First-principles data

Crystal  Space group  System  Method  Result
Ni2Ti3Cu3Al2  Pm  -  PBEsol+SOC  DOS within ~0.2 eV of EF 0.943 states/eV per atom; largest atomic spin magnetic moment 0.390 μ_B; largest orbital moment magnitude on any atom 0.004 μ_B
Nb4P5  I4/m  +0.5% biaxial strain in the (001) plane  r2SCAN  DOS within ~0.2 eV of EF 0.509 states/eV per atom
D022 TaPd3  -  -  PBEsol  DOS within ~0.2 eV of EF 0.356 states/eV per atom; mean Fermi velocity ⟨vF⟩ 5.307 10⁵ m/s
Ca5PdAg4  P4/mmm  +1% uniaxial strain along [100]  rev-vdW-DF2  DOS within ~0.2 eV of EF 0.599 states/eV per atom